Computed values

Calculations on trigonal ZrWS2Se2 [P3m1] (+1.6% biaxial strain in (0001), no Poisson relaxation) with GFN1-xTB (tight binding) (remark: doubtful: it relaxed to a cell whose proportions differ from the given one's by over 8%) yield a lowest zone-centre optic mode frequency (negative when imaginary) of 19.27 cm-1.
With HSE06+D3, we obtain for monoclinic In2Br4ICl [Cm] (in the unit cell of Sc2Br4ICl) a lowest zone-centre optic mode frequency (negative when imaginary) of 50.64 cm-1.
With HSE06, we obtain for zinc-blende BP [F-43m] (+4.5% shear strain between [110] and [001]) a lowest zone-centre optic mode frequency (negative when imaginary) of 817.3 cm-1.
Calculations on BaZrSe3 [Cmmm] with PBEsol yield a lowest zone-centre optic mode frequency (negative when imaginary) of -39.82 cm-1.
Calculations on L12 Pt3Hf with HSE06 yield a lowest zone-centre optic mode frequency (negative when imaginary) of 114.3 cm-1.
With PET-MAD-S 1.6 (machine-learned potential), we obtain for hexagonal ZnAgAl [P-6m2] a lowest zone-centre optic mode frequency (negative when imaginary) of -30.00 cm-1.
Calculations on triclinic Ga4In2NP4As [P1] (+1% equibiaxial strain in (100)) with PBEsol yield a lowest zone-centre optic mode frequency (negative when imaginary) of 63.45 cm-1.
With HSE12, we obtain for cubic CdAg3 [Pm-3m] (in the unit cell of Ag3In) a lowest zone-centre optic mode frequency (negative when imaginary) of 97.35 cm-1.